Simulation summary

With r²SCAN, we obtain for the (110) surface of In14AlSb3As12 [I-4] a surface energy per unit area of 0.67 J m⁻².

With r²SCAN, we obtain for a LaNi2Zn3(010) slab [Amm2, No. 38] (spin-paired calculation) a surface energy per unit area of 1.12 J m⁻².

With r²SCAN, we obtain for a Si4O7S2(11-1) slab [C2, No. 5] a surface energy per unit area of 1.25 J m⁻².

Calculations on a Mg5Pt11Ge2(113) slab [P4/mmm, No. 123] with r²SCAN yield a surface energy per unit area of 1.57 J m⁻².